First-principles data

We ran ωB97M-V//ωB97X-D3(BJ) on the gas-phase dissociative ionization e⁻ + Hnacnac → nacnac⁺ (rearranged) + H + 2 e⁻ (parent molecule: N,N'-dimethyl-2,4-pentanediimine (enamine), nacnac: the neutral radical of the N,N'-dimethyl-2,4-pentanediiminato ligand) and found that its E$_{th}$ (thermochemical, 0 K) is 8.26 eV.
When a two-atom system of uncharged Br and I in free space (lowest electronic state found, unrestricted calculation) is calculated with scalar-relativistic r2SCAN, the S² expectation value at an internuclear distance of 0.3 Å is 6.02, the S² expectation value at an internuclear distance of 0.35 Å is 2.01, the S² expectation value at an internuclear distance of 0.4 Å is 2.01, the S² expectation value at an internuclear distance of 0.45 Å is 2.00, the S² expectation value at an internuclear distance of 0.5 Å is 12.01 and the S² expectation value at an internuclear distance of 0.6 Å is 6.01.
When CNH$_2$(a) → NH$_2$(a) + C(a), Al$_3$Sc(111), Al/Sc termination is calculated with harmonic transition-state theory on r2SCAN+rVV10//rev-vdW-DF2 (remark: the same calculation in rev-vdW-DF2 missed its lab check on barriers), the decadic logarithm of the forward rate coefficient in s⁻¹ at 200 °C is 1.4, the decadic logarithm of the forward rate coefficient in s⁻¹ at 300 °C is 3.6 and the decadic logarithm of the forward rate coefficient in s⁻¹ at 400 °C is 5.2.
When wurtzite AlN alloyed with Zn and Ta at 16.7% and 8.33% of the cation sites, respectively (no applied stress, one SQS realization with cell contents Al$_{36}$Zn$_8$Ta$_4$N$_{48}$, uniformly poled (one domain)) is calculated with LDA (remark: not checked against measurements), the stiffness matrix element C11 is 343 GPa, the stiffness matrix element C12 is 143 GPa, the stiffness matrix element C13 is 119 GPa, the stiffness matrix element C33 is 314 GPa and the stiffness matrix element C44 is 94 GPa.
We ran rev-vdW-DF2//r2SCAN+rVV10 on the etch step (*Si)(*SiH)2Si(OH) + H2O(g) + NH3(g) → (*Si)(*SiH)Si(OH)2 + *SiH2 + NH3(g) (H2O breaking the Si-Si chain bond, with NH3 as the proton's relay) on Si(110), with one H on each top Si atom (1.25 nm² cell) (remark: not checked against measurements) and found that its coadsorption energy E$_{coads}$ of both reactant molecules (negative = bound) is -0.92 eV, its overall reaction energy (isolated reactants to isolated products) is 0.32 eV, its ΔE$_r$ for the most favorable site identified (isolated reactants → isolated products) is 0.21 eV, its reaction energy from separated reactants to adsorbed products is -0.22 eV and its desorption energy E$_{des}$ of the volatile product is 0.54 eV.
We ran r2SCAN+rVV10 on the reaction Ru(EtCp)* + H2 → RuH* + EtCpH on methylated amorphous SiO2 (a model of SiOCH), with 2.8 Si-CH3 and 1.4 OH per nm², carrying the product of O-H* + Ru(EtCp)2 → O-Ru(EtCp)* + EtCpH (1.45 nm² of surface per supercell) (remark: not checked against measurements; a lower path may exist; a spin crossing wasn't calculated; one patch of a glass that a learned potential made; the precursor's own reaction is doubtful; the slab may have a lower form) and found that its E$_{TS}$ − E$_{IS}$, with the adsorbed state as initial state (IS) is 1.84 eV and its transition-state energy referenced to the reactants at infinite separation is 1.31 eV.
We ran r2SCAN+rVV10 on Sc-substituted polar orthorhombic HfO$_2$ with Sc on 12.5% of cation sites and 3.12% of the O sites vacant to compensate it (cell and ions relaxed to zero stress, single Hf$_{28}$Sc$_4$O$_{62}$ SQS cell) and found that its volume per cation site is 33.08 Å3 and its avg. polar displacement of anions vs. ideal fluorite lattice sites is 0.244 Å.
We ran LDA on Y-substituted polar orthorhombic ZrO$_2$ with Y on 6.25% of cation sites and 1.56% of the O sites vacant to compensate it ((111) film, +2% biaxial strain, one Zr$_{30}$Y$_2$O$_{63}$ SQS) (remark: not checked against measurements) and found that its calculated bandgap (counting any defect levels) is 3.39 eV.
We ran HSE06 on r2SCAN geometries on the nearest metal to an H on metal at an O vacancy holding two H (charge 0) in melt-quenched amorphous InGaZnO$_4$ (quench rate 3 K/ps) (remark: such values missed their lab check, which had only other elements; a learned potential made the glass; some sites include a lasting rearrangement of the glass) and found that its mean absolute nuclear quadrupole coupling constant C_Q of indium-115 across 5 sites where that atom is indium is 303 MHz, its ¹¹⁵In quadrupole coupling e²qQ/h (C_Q), smallest magnitude among 5 sites occupied by In is 163 MHz, its maximum magnitude of the ¹¹⁵In quadrupolar coupling constant C_Q over 5 In sites is 418 MHz and its 1σ scatter of absolute ¹¹⁵In C_Q values over 5 sites occupied by In is 106 MHz.
We ran transition-state theory on optB88-vdW//r2SCAN+rVV10 on the reaction O-H* + MoO2Cl2 → O-MoO2Cl* + HCl on amorphous TiO$_2$ with 4.1 OH per 100 Å² of surface (surface cell area 1.46 nm², p = 10 Pa) (remark: not checked against measurements; one patch of a glass that a learned potential made) and found that its activation energy from the local Arrhenius slope for gaseous product desorption at 250 °C is 0.41 eV and its lg(k$_{des}$/s⁻¹) for gaseous product desorption, T = 250 °C is 11.3.
We ran ωB97M-V//ωB97X-D3(BJ) on the gas-phase dissociation Rh(C2H4)(CO) → Rh(C2H4) + CO (remark: not checked against measurements) and found that its BDE at 0 K is 1.54 eV.
When a pair of scandium atoms replacing aluminum at the 180-degree domain wall on (21$\bar{3}$0) in wurtzite AlN (IDB* inversion domain boundary, kinks every 2½ unit cells, wall step by motion of these kinks, defect charge 0, positions (0.333, 0.667, 0) and (-0.333, 0.333, 0.5) in units of the nonpolar parent's lattice vectors, 1 defect per 82 Å² of wall) is calculated with r2SCAN on r2SCAN+rVV10 geometries (remark: not checked against measurements), the binding energy between defect and domain wall, E$_b$ > 0 for attraction is 0.004 eV and the magnitude of the defect energy difference between the two domains is 0.000 eV.
We ran PBEsol + Boltzmann transport on ThSi$_2$-type LaSi$_2$(001), Si termination, smooth bare surface ((Si) subsurface layer 1.09 Å below the top layer as cut, p(1×1) cell) (remark: the same calculation in r2SCAN missed its lab check on pure metals) and found that its fraction of drift momentum lost in surface scattering, 1 - p (0 if specular) is 0.237, its one surface's contribution to (ρ − ρ$_0$)d in a thick film, averaged over all current directions is 5.70 μΩ cm nm, its size-effect resistivity increase × thickness for one surface (thick film, J ∥ lower-ρ axis of an orthogonal in-plane pair) is 5.62 μΩ cm nm, its Δρ·d per surface (thick-film limit, current along the higher-resistivity of two orthogonal in-plane axes) is 5.78 μΩ cm nm, its complement of the specularity parameter, 1 - p, before structural relaxation (0 for specular scattering) is 0.255 and its resistivity size-effect coefficient per surface, Δρ × t, thick-film limit, diffuse limit (p = 0) is 24.08 μΩ cm nm.
We ran r²SCAN on a free-standing 0.58 nm diameter [110] nanowire of WSi2 in I4/mmm (9 atoms per repeat, as W3Si6) (remark: this method missed its lab check on elements' work functions; partly reconstructed from the ideal cut; magnetic here, unlike the bulk, perhaps spuriously) and found that its workfunction ϕ is 4.70 eV.
When the ligand transfer F* + GeCl4 → Cl* + GeFCl3, which hands Cl to a top Ga atom (originally bonded to 3 F and 2 O) on (010) surface of fluorinated β-Ga$_2$O$_3$, 11.6 F atoms/nm² (periodic surface cell, 1.37 nm² in area) is calculated with r2SCAN+rVV10 (remark: the surface is metastable, as it has a lower form), the ZPE correction to the activation energy from the adsorbed state is -0.01 eV, the ZPE(TS) − ZPE(separated reactants) is 0.02 eV and the ZPVE correction to the adsorption energy before reaction is 0.03 eV.
We ran harmonic transition-state theory on r2SCAN+rVV10//rev-vdW-DF2 on the reaction Al(C2H5)(Cp)* → Al(C2H5)* + (Cp)* on Al/Ir-terminated IrAl(110) (remark: the same calculation in rev-vdW-DF2 missed its lab check on barriers; the barrier may be too low, as DFT didn't follow the whole path) and found that its decadic logarithm of the forward rate coefficient in s⁻¹ at 200 °C is -1.5, its decadic logarithm of the forward rate coefficient in s⁻¹ at 300 °C is 1.1, its decadic logarithm of the forward rate coefficient in s⁻¹ at 400 °C is 3.0 and its 300 °C reverse rate constant per site at unit coverages, log10(k/s⁻¹) is 2.8.
We ran PW6B95-D3(BJ)//ωB97X-D3(BJ) on the gas-phase ligand exchange MoH2Cp2 + SiH3N(CH3)2 → MoH(N(CH3)2)Cp2 + SiH4 (remark: not checked against measurements; part of the path wasn't followed, so the barrier may be higher) and found that its ΔH‡(298 K) relative to separated reactants on the singlet surface is 216.5 kJ/mol.
We ran r2SCAN+rVV10 on O-deficient, Ba-doped monoclinic HfO$_2$ (P21/c), 9.38% of cation sites holding Ba and 4.69% of O sites empty for charge neutrality (cell and ions relaxed to zero stress, single Hf$_{29}$Ba$_3$O$_{61}$ SQS cell) (remark: not checked against measurements) and found that its arithmetic mean of the Voigt and Reuss bulk moduli is 158 GPa and its G$_{VRH}$ is 82 GPa.
When single K atom on unsupported 1H-phase WSe$_2$ monolayer with one W atom removed is calculated with rev-vdW-DF2 on r2SCAN+rVV10 geometries (remark: not checked against measurements), the penetration barrier from above, relative to the landing site is 2.68 eV and the E$_b$(bottom→top) through the sheet, referenced to the landing site is 2.68 eV.
When a scandium-for-aluminum substitution in w-AlN (uncharged defects, concentration 1×10^20 cm^-3) is calculated with PBEsol (partly with r2SCAN force constants) + T-matrix and Boltzmann transport (remark: the same calculation in r2SCAN missed its lab check), the κ$_{lat}$ perpendicular to c at 300 K is 189 W m-1 K-1 and the phonon thermal conductivity parallel to the c-axis at T = 300 K is 177 W m-1 K-1.
When ZrO$_2$ in the tetragonal P42/nmc structure with Be replacing 6.25% of the cations, charge-balanced by vacancies on 3.12% of the O sites (cell and ions relaxed to zero stress, single Zr$_{30}$Be$_2$O$_{62}$ SQS cell) is calculated with r2SCAN+rVV10, the Z*(Be), mean is 2.01 e, the Z*(Zr), mean is 5.34 e and the Z*(O), mean is -2.65 e.
When an O atom (neighbours Ga at 1.80 Å (which has 4 O), Ga at 1.83 Å (3 O); 2.72 Å from the defect) at an O vacancy holding one H (charge 0; as H on metal; the missing O was bonded to 3 Ga; nearest metals Ga at 1.7 Å, Ga at 1.9 Å, Ga at 2.1 Å, Ga at 3.4 Å and Ga at 3.5 Å) in amorphous gallium-zinc oxide (5:1 Ga:Zn) is calculated with LAK on r2SCAN geometries (remark: not checked against measurements; a learned potential made the glass; it may ionize in a larger cell; this form is never the stable one in HSE06), the ¹⁷O isotropic hyperfine coupling constant is -131 MHz, the principal value of A(¹⁷O) with the smallest magnitude is -116 MHz, the ¹⁷O hyperfine principal value (intermediate in magnitude) is -117 MHz and the principal ¹⁷O HFCC (largest in magnitude) is -159 MHz.
We ran r²SCAN on an O atom (bonded to 1 In and 3 Zn; 3.40 Å from the defect) at an O vacancy (charge +2; the missing O was bonded to 2 In and 2 Zn; nearest metals In at 2.2 Å, Zn at 2.5 Å, Zn at 2.5 Å, In at 2.7 Å and In at 3.2 Å) in amorphous indium-zinc oxide (1:3 In:Zn) (remark: not checked against measurements; a learned potential made the glass; without the cell's charged background, about 0.2 eV higher per unit of positive charge; with the core hole its sign may differ) and found that its O 1s XPS binding energy shift (initial-state approximation) referenced to the mean of all O sites in the defect-free film is 0.01 eV and its ΔE$_B$(O 1s, initial state) with respect to the same site in the defect-free cell is 0.07 eV.
We ran r²SCAN on the fcc Ir(111)/Ta-terminated NaCl-type TaN(111) (3 atomic layers)/fcc Ir(111) stack (bottom-up layer order, 4:3:4 surface meshes in the common cell, largest strain 0.7%, in-plane misorientation of close-packed rows 30° between layers 1 and 2 and 30° between layers 2 and 3, crystal axes of the two leads aligned) (remark: this method missed its lab check; an idealized interface) and found that its W$_{ad}$ between the TaN and the upper Ir is 6.24 J m-2.
We ran r2SCAN+rVV10 on CO adsorbed on amorphous Si3N4 with 4.3 NH2 and 4.3 NH per nm² (coverage 0.86 per nm², reacted: its C on 1 N and 1 Si, inserted into a surface bond, and in the surface 1 Si-N bond opened) (remark: not checked against measurements; one small patch, and a learned potential made the glass; the surface is metastable, as it has a lower form; other products may be lower) and found that its energy change on reactive adsorption of the gas-phase molecule (negative if exothermic) is -0.94 eV.
When the reaction CHCHO* → C2H2* + O* on Ru(10-15) is calculated with RPBE//rev-vdW-DF2, the E$_a$ from the adsorbed reactant is 0.63 eV.
We ran r2SCAN+rVV10 on wz-GaN with a cation-site Sc concentration of 33.3% ((0001) film, +1% biaxial strain, one Ga$_{32}$Sc$_{16}$N$_{48}$ SQS, single-domain) and found that its clamped-ion contribution to the piezoelectric constant e33 is -0.81 C/m², its e33, ionic part is 2.92 C/m² and its frozen-ion elastic constant C33 is 347 GPa.
When the breaking of the Si-Si bond by HF in aqueous solution (SiGe modeled as the cluster SiH$_2$(OH)-Si(SiH$_3$)(GeH$_3$)$_2$) (3 additional explicit water molecules, 1 M etchant, associative pathway, not the lowest path found) is calculated with r2SCAN-D4/SMD//B3LYP-D4 (remark: this method missed its lab check), the maximum Gibbs energy rise from the reactants or any minimum to a later transition state at 25 °C is 66.6 kJ/mol.
When In$_2$O$_3$:Ti (Ia-3, [Ti] = 9.5×10²⁰ cm⁻³, 3.12% of In sites) (periodic neutral impurity centers of point group 2, first coordination shell of 6 O, pristine r2SCAN lattice vectors, non-SOC calculation) is calculated with r²SCAN (remark: not checked against measurements; another form is close in energy, and other methods may prefer it), the host-core-aligned shift of the valence band maximum (VBM) with doping is -0.032 eV, the valence-band-edge spectral weight after doping is 92 %, the atom-projected weight of Ti at the valence band edge E$_V$ is 0.1 %, the doping-induced conduction band edge shift (aligned at the host cores) is 0.043 eV, the spectral weight retained by the conduction band edge is 98 % and the fraction of the conduction band edge state on titanium is 0.5 %.
We ran scalar-relativistic CCSD(T) on an isolated pair of neutral S and Tc atoms (lowest electronic state found, relative to the separate atoms) (remark: not checked against measurements) and found that its pair potential V(r) at r = 0.7 Å is 447.0 eV, its pair potential V(r) at r = 0.8 Å is 279.8 eV, its pair potential V(r) at r = 0.9 Å is 173.8 eV, its pair potential V(r) at r = 1 Å is 106.4 eV, its pair potential V(r) at r = 1.1 Å is 65.75 eV and its pair potential V(r) at r = 1.2 Å is 40.54 eV.
We ran PBE0-D3(BJ)//ωB97X-D3(BJ) on the gas-phase reaction Rh(CH$_2$CHCH$_2$)(CO)$_2$ + CH$_3$OH → Rh(CH$_3$O)(CO)$_2$ + CH$_3$CHCH$_2$ (remark: the same calculation in ωB97M-V missed its lab check on transition metals' reaction enthalpies) and found that its enthalpy change of the reaction at 298 K is 108.0 kJ/mol.
We ran LAK on r2SCAN geometries on an O atom (bonded to 1 In and 3 Zn at 1.94 to 2.14 Å) (the higher in coupling of 2 such) in amorphous indium-zinc oxide (1:2 In:Zn) (undefected host, quenched structure no. 2) (remark: such values missed their lab check; a learned potential made the glass) and found that its ¹⁷O C_Q is 3.04 MHz.